Computed values

SrCaInN in Cmcm, No. 63, (041) surface plane | r2SCAN meta-GGA | surface energy: 0.8 J/m^2
Zr4CuP in P4/mcc, No. 124, face: (0 0 1) | r2SCAN meta-GGA | γ_(001) for the most stable termination: 1.57 J/m^2 | work function Φ of the (001) surface (lowest-energy termination): 3.91 eV
CaLaMgTaO6 in Pc, No. 7, (11-3) surface plane | r2SCAN meta-GGA | surface energy: 1.4 J/m^2
Au3HfTe4 in P-43m, No. 215 | r2SCAN+rVV10 | formation energy from the elements: -0.4 eV/atom
PtCuIn4 in P4/mmm | r2SCAN meta-GGA | ρ: 9.29 g/cm3 | formation energy ΔEcp relative to the most competing phases: 0 meV atom⁻¹ | cohesive energy of the solid: 3.54 eV/atom | total DOS at the Fermi energy: 0.34 per eV per atom
SrAgGe2 in Cmcm, No. 63 | r2SCAN meta-GGA | formation energy from the elements: -0.4 eV/atom
SrIrGa3 in Cmcm, (110) surface | r2SCAN meta-GGA | E_vac − EF: 3.6 eV
MgInBr3 in Pnma, No. 62 | HSE06 hybrid DFT | calculated minimum direct band gap: 3.02 eV | calculated SOC-corrected band gap: 2.62 eV
inverse spinel zinc orthostannate in Imma, No. 74 | r2SCAN meta-GGA | depth of the in-gap state of the self-trapped hole: 0.94 eV | STH binding energy: 0.284 eV
Ag24NiSb7O32 in C2, No. 5 | HSE06 hybrid DFT | calculated electronic band gap: 0.7 eV
Cu2GaAlTe4 in C2 | r2SCAN+rVV10 | total magnetic moment per atom: 0.0 μ_B/atom
BaPd2BiSb in P21/m | r2SCAN+rVV10 | mean formation energy of a set of vacancies: 1.22 eV
Ba3SiO5 (tribarium silicate) in I4/mcm, No. 140, (101) surface plane | band alignment in G0W0 (on r2SCAN's bands) (remark: about 2.0 eV less on a face of like energy) | G₀W₀ ionisation potential (IP): 5.66 eV | depth of the G0W0 conduction band minimum below the vacuum level at the most stable surface: -0.03 eV
W4Co2C in Fd-3m, No. 227, (110) surface plane | r2SCAN meta-GGA | surface energy: 3.3 J/m^2
Lu2Fe2P2N in C2/m, No. 12 | r2SCAN meta-GGA (remark: the magnetic order is undecided) | largest atom-resolved magnetic moment: 2.65 μB | net magnetization: 0.69 T | abs(P(EF)): 27 % | magnetic energy difference ΔE = E_other − EFM (lowest-energy other order): 3 meV per magnetic atom
Pb8PdSn7Te16 in Cm | r2SCAN meta-GGA | volume per atom: 34 A^3/atom